Simulation summary

r2SCAN predicts that Cs₂PbGe (I-4c2, No. 120) has a calculated band gap of 0.99 eV. HSE06 predicts that In₄GaP₅ (Cmc2₁, No. 36) has a calculated band gap of 1.65 eV. Experimentally, Ga0.2In0.8P (alloy, F-43m) has a band gap of 1.54 eV (single crystal, 300 K, direct, absorption). HSE06 gives SrCd₃O₄ (Pm-3m, No. 221) a calculated band gap of 1.00 eV. HSE06 predicts that Bi2HfTiO7 (Imma) has a calculated band gap of 3.82 eV. HSE06 predicts that Al₂Te₅ (I4/m, No. 87) has a calculated band gap of 1.79 eV. HSE06 predicts that Lu₂ScAlO₆ (P2₁/c, No. 14) has a calculated band gap of 6.49 eV. HSE06 predicts that SnGeTe₂ (P2₁/m, No. 11) has a calculated band gap of 0.51 eV. r²SCAN+rVV10 gives Cs₃Ag₂GaS₄ (P2₁/c, No. 14) a calculated band gap of 2.37 eV. r2SCAN gives VCr2Ge (Fm-3m) a calculated band gap of 0.00 eV. r2SCAN predicts that Mg8Cu8GaSn7 (F-43m) has a calculated band gap of 0.00 eV. HSE06 predicts that NaLiMnTe2 (P3m1) has a calculated band gap of 2.57 eV. r²SCAN+U predicts that BaCu2O4 (Cmmm) has a calculated band gap of 1.22 eV.